Computed values

InAl3P4 [Pmc21] by r2SCAN meta-GGA => cell volume per atom 22 Å3/atom
ZnBeAlPN$_{4}$ [Pc] by r2SCAN meta-GGA => formation enthalpy -1.1 eV/atom
V2CdC [P-3m1] by r2SCAN meta-GGA => density ρ 7.18 g/cc, energy relative to competing phases 43 meV per atom, cohesive energy E$_{c}$ 4.87 eV/atom, Fermi-level density of states 0.70 per eV per atom
Mg$_{2}$In$_{12}$Sn$_{10}$PTe$_{23}$ [Imm2] by r2SCAN meta-GGA => net magnetization 0.0 μB per atom
InOF [Pmmn], indium-site zinc by r2SCAN+rVV10, against HSE06's band edges => defect acceptor level above the valence band edge 1.42 eV, depth of the deepest CTL from the closest band edge 1.42 eV
Ba$_{2}$Ta$_{15}$O$_{32}$ [R$\bar{3}$] by r2SCANh => formation enthalpy -3.0 eV/atom
Pb2SnO4 [P42/mbc] by r2SCANh => net magnetization 0.0 μB per atom
Gd$_{25}$Rh$_{53}$ [P$\bar{6}$m2], (0001) surface plane by r2SCAN meta-GGA => surface energy 1.8 J m⁻²
PrNiSb [F$\bar{4}$3m], (100) surface plane, nonmagnetic calculation by r2SCAN+rVV10 => workfunction 3.4 eV
Li$_{2}$MgNi$_{3}$O$_{8}$ [P6$_{3}$mc] by r2SCAN meta-GGA => cell volume per atom 9 Å3/atom
NaZn$_{3}$GaTeSe$_{4}$ [P2$_{1}$2$_{1}$2$_{1}$] by r2SCAN+rVV10 => net magnetization 0.0 μB per atom
Mg3P2 [P42/nmc] by r2SCAN meta-GGA => G 30 GPa, E 77 GPa
HfVOs [Imma] by r2SCAN meta-GGA => formation enthalpy -0.5 eV/atom
ThTe [Pm-3m] by r2SCAN+rVV10 => density ρ 10.50 g/cc, energy relative to competing phases -93 meV per atom, cohesive energy E$_{c}$ 5.71 eV/atom, Fermi-level density of states 0.42 per eV per atom; vs experimental value: density 10.61 g/cm³ (CsCl type, X-ray density)
Cu3Ta7O19 [P63/m], (10-10) surface by DFT (PBEsol) => E$_{vac}$ − E$_{VBM}$ 6.2 eV
Li$_{8}$PbBi$_{2}$ZnO$_{12}$ [P2] by r2SCAN meta-GGA => net magnetization 0.0 μB per atom